orthorhombic Cu₂MnSiSe₄ (space group Pmn2₁, No. 31) by r2SCAN+rVV10 → formation enthalpy -0.50 eV/atom
monoclinic NaSmCoWO₆ (space group P2₁, No. 4) by r2SCAN+rVV10 → atomic volume 11.5 A^3/atom
alpha-NaFeO2-type KCeS₂(101̄4) slab by r2SCAN meta-GGA → E_vac − E_VBM 3.08 eV
tetragonal Zr₅NiSb₉(001) slab (space group P4/n, No. 85), slab: large by the study of adsorption in HSE06 (starting from r2SCAN's structures) → DFT-HSE06 adsorption energy of atomic chlorine -0.57 eV